Formula; Space group; Method; Longitudinal wave velocity of the polycrystalline aggregate [km/s]; Transverse wave speed c_T in a polycrystalline solid [km/s]; θ_D from elastic constants [K]
ZrSe2; Fd-3m, No. 227; r2SCAN; 3.755; 2.219; 245.0
Zr3TiV6Ir2; R3m; PBEsol; 5.703; 2.847; 379.6
CaPtSi; P213; SevenNet-l3i5 (machine-learned potential); 3.684; 1.128; 137.1
Ni3Pd; R-3m, No. 166; r2SCAN; 5.678; 2.962; 432.9